orthorhombic HfZr₂VO₈ [Pmm2, #25] by PBE -> mass per unit volume 6.808 g/cm3, mean nearest-neighbour distance 2.034 Å, lattice parameter a 3.551 Å, lattice parameter b 3.555 Å, unit-cell edge length c 10.43 Å, avg. NN distance at the V site (4 neighbors) 1.989 Å
NiAs-type nickel monotelluride by LDA (remark: doubtful) -> density of electronic states g(E) within roughly 0.2 eV on either side of the Fermi level 0.590 states/eV per atom, average electron speed at the Fermi level 4.666 10⁵ m/s